{"compound": "rubidium hexabromostannate", "space_group": "I4/m, no. 87", "method": "r²SCAN+rVV10", "4p-projected electron count per Rb site in the occupied bands": 6.0, "normalized first moment of the occupied Rb 4p projected density of states about the VBM [eV]": -9.28, "5s-projected electron count per Sn site in the occupied bands": 1.2, "normalized first moment of the occupied Sn 5s projected density of states about the VBM [eV]": -7.39, "5p-projected electron count per Sn site in the occupied bands": 1.9, "4p-projected electron count per Br site in the occupied bands": 5.4}
{"compound": "RuNa₃O₄", "space_group": "C2/m, no. 12", "method": "HSE06", "theoretical minimum direct band gap [eV]": 2.65}
{"compound": "IrPbBr₆", "space_group": "C2/m, no. 12", "system": "193Ir Mössbauer resonance", "method": "r²SCAN+rVV10", "Ir Mössbauer isomer shift with respect to iridium metal [mm/s]": -1.41}
{"compound": "C15 LuRh2", "space_group": "Fd-3m", "method": "r2SCAN", "CIE L*": 83, "CIELAB a* (+ red, − green)": 3, "CIE b*": 3, "CIELAB chroma C*": 4}
{"compound": "In₆Pd₅Rh", "space_group": "Cmmm, no. 65", "method": "r2SCAN", "orbital-resolved DOS at EF for Rh 4d (eV⁻¹ per Rh atom)": 0.71, "orbital-resolved DOS at EF for Pd 4d (eV⁻¹ per Pd atom)": 0.22, "orbital-resolved DOS at EF for In 5s (eV⁻¹ per In atom)": 0.065, "orbital-resolved DOS at EF for In 5p (eV⁻¹ per In atom)": 0.29}
{"compound": "AuCuNa₄As₂", "space_group": "C2/m, no. 12", "method": "r2SCAN", "4p-projected electron count per As site in the occupied bands": 4.5, "normalized first moment of the occupied As 4p projected density of states about the VBM [eV]": -2.02}
{"compound": "Ga₂Cu₂MgCa", "space_group": "P-3m1, no. 164", "method": "r2SCAN", "magnitude of the Mg quadrupole coupling constant [MHz]": 3.59, "maximum magnesium nuclear quadrupole resonance (NQR) frequency [MHz]": 1.08, "principal component of the electric field gradient at the copper site [×10²¹ V/m²]": 1.75, "EFG asymmetry (Cu)": 0.00, "magnitude of the Cu quadrupole coupling constant [MHz]": 9.32, "maximum copper nuclear quadrupole resonance (NQR) frequency [MHz]": 4.66}
{"compound": "MoFeMn₂O₆", "space_group": "P1, no. 1", "method": "r²SCAN+U", "elastic stiffness constant C24 [GPa]": 7.9, "elastic stiffness constant C25 [GPa]": -8.5, "elastic stiffness constant C26 [GPa]": -10.2, "elastic stiffness constant C34 [GPa]": -0.6, "elastic stiffness constant C35 [GPa]": -15.0, "elastic stiffness constant C36 [GPa]": -9.3}